{"compound": "Sn atom dissolved interstitially in amorphous Cu50Zr50", "system": "largest interstitial voids as initial sites, relaxed, arithmetic mean over sites", "method": "RPBE on r2SCAN geometries", "remark": "the same calculation in r2SCAN missed its lab check; a learned potential made the glass; other atoms move most in some hops; single hops understate the barrier to diffusion", "single-hop diffusion barrier, easiest hop [eV]": 1.04}
{"compound": "an extra K atom in amorphous W2C", "system": "relaxed from the largest voids, mean over sites", "method": "PBEsol on r2SCAN geometries", "remark": "the same calculation in r2SCAN missed its lab check; a learned potential made the glass; other atoms move most in some hops; single hops understate the barrier to diffusion", "single-hop diffusion barrier, easiest hop [eV]": 2.94}